First-principles data

| Formula | Symmetry | System | Theory | Result |
|---|---|---|---|---|
| ilmenite zinc metastannate | - | +1% strain along [0001], no Poisson relaxation | rigid-ion Morse (force field) | elastic strain energy 0.796 meV per atom; uniaxial tensile stress (negative in compression) 2.240 GPa |
| WCo7 | Fm-3m | +2% biaxial strain in the (001) plane | PET-OMat-S (machine-learned potential) | elastic strain energy 6.654 meV per atom; mean biaxial stress (tension positive) 4.531 GPa |
| HfRhPb | Pnma | -0.75% uniaxial strain along [100] | MACE-MPA-0 (machine-learned potential) | elastic strain energy 0.243 meV per atom; uniaxial tensile stress (negative in compression) -0.478 GPa |
| tetragonal Co$_{2}$Ru$_{3}$ | I4/mmm | +1.2% axial strain in the [001] direction | LDA | elastic strain energy 1.620 meV per atom; uniaxial tensile stress (negative in compression) 3.660 GPa |
| L12 TaCo3 | Pm-3m | +2.25% shear strain between [001] and [110] | EAM (force field) | elastic strain energy 2.241 meV per atom; shearing stress 2.588 GPa |
| rhombohedral BaBiBrCa | R$\bar{3}$m | -4.5% strain along [1$\bar{1}$00], no Poisson relaxation | PET-OMAD-S (machine-learned potential) | elastic strain energy 10.45 meV per atom; uniaxial tensile stress (negative in compression) -2.022 GPa |
| orthorhombic HgS$_{3}$Se$_{2}$Zn$_{4}$ | Imm2 | biaxially strained by +2.4% in the (100) plane | PET-OMat-S (machine-learned potential) | elastic strain energy 9.044 meV per atom; mean biaxial stress (tension positive) 2.577 GPa |
| TiS3 | P21/m | +1.8% shear strain between [100] and [010] | r²SCAN+D3(BJ) | elastic strain energy 0.660 meV per atom; shearing stress 0.643 GPa |
| cubic niobium | Im$\bar{3}$m | +1.6% biaxial strain in (110), no Poisson relaxation | MACE-MPA-0 (machine-learned potential) | elastic strain energy 8.814 meV per atom; mean biaxial stress (tension positive) 4.646 GPa |
| tetragonal Co$_{2}$Fe$_{4}$GeSi | P$\bar{4}$m2 | [001]–[100] shear strain: +6.75% | PET-OMat-S (machine-learned potential) | elastic strain energy 21.37 meV per atom; shearing stress 8.984 GPa |
| Li4NCl | R-3m | +3% biaxial strain in the (10-10) plane | PBEsol | elastic strain energy 5.245 meV per atom; mean biaxial stress (tension positive) 2.535 GPa |
| monoclinic In$_{4}$N$_{3}$P | Cm | biaxially strained by +1.6% in the (001) plane | PBEsol | elastic strain energy 4.307 meV per atom; mean biaxial stress (tension positive) 2.648 GPa |
| cubic CoFe$_{2}$Ge | F$\bar{4}$3m | biaxially strained by +1% in the (110) plane | MACE-MPA-0 (machine-learned potential) | elastic strain energy 2.645 meV per atom; mean biaxial stress (tension positive) 3.500 GPa |
| monoclinic Br$_{2}$Cs$_{2}$F$_{4}$Hf | C2/m | biaxially strained by +2% in the (001) plane | PBEsol | elastic strain energy 1.230 meV per atom; mean biaxial stress (tension positive) 0.444 GPa |
| Rb2K2CdBi2 | R-3m | +1% biaxial strain in the (10-10) plane | PBEsol | elastic strain energy 0.603 meV per atom; mean biaxial stress (tension positive) 0.238 GPa |
| orthorhombic As$_{5}$B$_{2}$In$_{3}$ | Imm2 | biaxially strained by -1.5% in the (100) plane | PBEsol | elastic strain energy 5.390 meV per atom; mean biaxial stress (tension positive) -2.672 GPa |